Q: What does r2SCAN give for a Sn substitutional on Nb in niobium trialuminide (NbAl3) [I4/mmm]?
A: The Bader charge on Sn is -0.85 e, the μ(Sn) is 0 Bohr magnetons, the relaxation volume is 12.8 Å³ and the shortest Sn-Al interatomic distance is 2.79 Å.

Q: What does r2SCAN on r2SCAN+rVV10 geometries give for a Sn atom (in C6H18N3Sn; bonded to 3 N, and to 2 Al of the surface) of reacted Sn(NMe2)4 (split into C6H18N3Sn (on Al) and C2H6N (on Al)) on clean Al(111) (coverage 0.91 per nm²) (remark: other products may be lower)?
A: The atoms-in-molecules (AIM) charge on Sn in the ground state is 0.43 e, the Bader charge on core-ionised Sn, counting the hole's positive charge is 0.36 e and the gain in QTAIM electron population of the adsorbate due to the core hole (exaggerates the charge transfer) is 0.99.